r2SCAN+D3(BJ) gives B₂S₃ (Cmc2₁, #36) a calculated E_g of 2.34 eV. As measured, B2S3 (phase not stated) has a band gap of 3.7 eV. DFT (LDA) gives Sc2InGaN4 (C2/m) a calculated E_g of 1.59 eV. rev-vdW-DF2 gives InTlSeCl₆ (I-4, #82) (uniaxial ε_[001] = -2.4%, ε_⊥ = 0) a calculated E_g of 2.07 eV. hybrid DFT (HSE06) gives Rb2K2Na4SeS3 (I4mm) a calculated E_g of 3.27 eV. WC gives Hg₃SSe₂ (P3m1, #156) (fixed Cd₃SSe₂ cell) a calculated E_g of 0.00 eV. HISS predicts that PdV₂N (P6₃/mmc, #194) (fixed Ti₂PdN cell) has a calculated E_g of 0.00 eV. RS-DDH predicts that RhLiNa₂H₆ (P-3m1, #164) (+1.6% (0001) biaxial strain) has a calculated E_g of 5.51 eV. r2SCAN+rVV10 predicts that BaSrAg4 (Immm) has a calculated E_g of 0.00 eV. WC predicts that Mo3Co2Ni (P-6m2) (on the lattice of Mo3Ru2Ni) has a calculated E_g of 0.00 eV. hybrid DFT (HSE06) gives Lu₂S₃ (Fddd, #70) (fixed Y₂S₃ cell) a calculated E_g of 2.81 eV. Measurements on unstrained Lu2S3 (corundum, R-3c) find a band gap of 3.18 eV. DFT (LDA) gives BeZnSe2 (I-42d) a calculated E_g of 2.51 eV. DFT (LDA) predicts that AlGa₂In₃Sb₆ (P-4m2, #115) has a calculated E_g of 0.00 eV. hybrid DFT (HSE06) gives Be₂CdSTe₂ (C222, #21) a calculated E_g of 0.84 eV. PBEsol+SOC predicts that ZnNbSc₂ (P4/mmm, #123) has a calculated E_g of 0.00 eV. DFT (PBEsol) gives K₄Se₃S (P3m1, #156) a calculated E_g of 1.01 eV. HSEsol predicts that ZrS₂ (R-3m, #166) (at p = 0.5 GPa) has a calculated E_g of 1.38 eV. In the lab, ZrS2 (C6, P-3m1) at ambient pressure shows a band gap of 1.68 eV (indirect).